Computed values

According to r²SCAN+rVV10 on rev-vdW-DF2 geometries, an ordered monolayer of the phosphonic acid C11H25O3P (R-PO(OH)2 → RPO3H* + ½ H2, R = undecyl) on bare Ni(111) substrate (molecules packed at 3.21 per nm², 1 to a cell) (remark: not checked against measurements) has a ΔE_rxn per molecule (vs uncoated surface + gas, negative if favourable) of -2.66 eV and a bare-surface work function Φ_0 of 5.02 eV.
At the optB88-vdW on rev-vdW-DF2 geometries level, an ordered monolayer of the thiol C6H5F9S (R-SH → RS* + ½ H2, R = 1H,1H,2H,2H-perfluorohexyl) on bare Al(111) (3.63 molecules per nm², 1 per cell) (remark: not checked against measurements; a thicker slab binds a little more weakly) shows a ΔE_rxn per molecule (vs uncoated surface + gas, negative if favourable) of -1.97 eV.
At the r²SCAN+rVV10 on rev-vdW-DF2 geometries level, an ordered monolayer of the phosphonic acid C6H2F5O3P (R-PO(OH)2 → RPO3H* + ½ H2, R = pentafluorophenyl) on unmodified NiAl (110) surface (molecules packed at 3.46 per nm², 2 to a cell) (remark: not checked against measurements) shows a ΔE_rxn per molecule (vs uncoated surface + gas, negative if favourable) of -2.58 eV and a bare-surface work function Φ_0 of 4.88 eV.
At the r²SCAN+rVV10 on rev-vdW-DF2 geometries level, an ordered monolayer of C6H6O (R-OH → RO* + ½ H2, R = phenyl) on bare W(110) substrate (molecules packed at 4.72 per nm², 2 to a cell) (remark: not checked against measurements; a ring has leant over, and binds through its carbons) shows a ΔE_rxn per molecule (vs uncoated surface + gas, negative if favourable) of -2.29 eV.
At the optB88-vdW on rev-vdW-DF2 geometries level, an ordered monolayer of the silanetriol C18H40O3Si (O-H* + R-Si(OH)3 → O-Si(OH)2R* + H2O, R = octadecyl) on ZrO₂(1̄11) (monoclinic), hydroxylated, 4.5 bridging OH·nm⁻² (molecules packed at 4.51 per nm², 2 to a cell) (remark: not checked against measurements; the silanes aren't cross-linked; includes a rearrangement of the surface) shows a ΔE_rxn per molecule (vs uncoated surface + gas, negative if favourable) of -3.12 eV.
At the BEEF-vdW on rev-vdW-DF2 geometries level, an ordered monolayer of the thiol C11H24S (R-SH → RS* + ½ H2, R = undecyl) on unmodified RuAl (110) surface (molecules packed at 3.19 per nm², 2 to a cell) (remark: not checked against measurements; r2SCAN+rVV10's magnetism here may be an artefact) shows a ΔE_rxn per molecule (vs uncoated surface + gas, negative if favourable) of -2.49 eV and a bare-surface work function Φ_0 of 4.91 eV.
At the optB88-vdW on rev-vdW-DF2 geometries level, an ordered monolayer of the amine C8H19N (R-NH2 → RNH2*, R = octyl) on bare Ag(111) substrate (molecules packed at 3.97 per nm², 2 to a cell) (remark: not checked against measurements; not every molecule is bonded to the surface) shows a ΔE_rxn per molecule (vs uncoated surface + gas, negative if favourable) of -1.35 eV.
At the r²SCAN+rVV10 on rev-vdW-DF2 geometries level, an ordered monolayer of C6H6O (R-OH → RO* + H*, R = phenyl, H* on a surface anion) on unpassivated (110) face of rutile-structured TiO₂ (molecules packed at 5.23 per nm², 2 to a cell) (remark: not checked against measurements; sensitive to the slab's thickness; not every molecule is bonded to the surface; protons moved, so the layer isn't quite the equation's product) shows a ΔE_rxn per molecule (vs uncoated surface + gas, negative if favourable) of -1.21 eV.